| Formula | System | Theory | Remark | Result |
|---|---|---|---|---|
| Ni adatom on Si-terminated fluorite NiSi2(311) | bulk-truncated surface, most stable termination | PBEsol + transition-state theory with r2SCAN vibrations | the same calculation in r2SCAN missed its lab check on pure metals' adatoms; its lowest form is Ni on Si's site plus Si adatom; which defect holds an off-stoichiometry is unsure; a lower path may exist; a lower form of the defect may exist; this ideal face wouldn't be stable in equilibrium | log10 of the surface mass-transport diffusivity δD in cm³/s at 100 °C (across [0-11], stoichiometric crystal) -42.6; log10 of the surface mass-transport diffusivity δD in cm³/s at 300 °C (across [0-11], stoichiometric crystal) -31.4; log10 of the surface mass-transport diffusivity δD in cm³/s at 400 °C (across [0-11], stoichiometric crystal) -28.3 |
| the Ir vacancy on Si-terminated MnP-type IrSi(011) | ideal cut, lowest-energy termination | r2SCAN + transition-state theory with r2SCAN vibrations | this method missed its lab check on pure metals' adatoms; the perfect crystal would probably distort at 0 K; a lower path may exist; the crystal distorts easily, so it may depend on the cell; may not be converged with the cell's size | log10 of the surface mass-transport diffusivity δD in cm³/s at 100 °C (across [100], stoichiometric crystal) -67.1; log10 of the surface mass-transport diffusivity δD in cm³/s at 300 °C (across [100], stoichiometric crystal) -46.5; log10 of the surface mass-transport diffusivity δD in cm³/s at 400 °C (across [100], stoichiometric crystal) -40.8 |